First-principles data

When an In atom (bonded to 5 O at 2.11 to 2.19 Å) in amorphous indium gallium oxide with an atomic In:Ga ratio of 3:1 (pristine, quenched model 6) is calculated with DFT (r2SCAN) (remark: such values missed their lab check, which had only other elements; a learned potential made the glass), the quadrupole coupling C_Q of ¹¹⁵In is 258 MHz and the field-gradient asymmetry η is 0.49.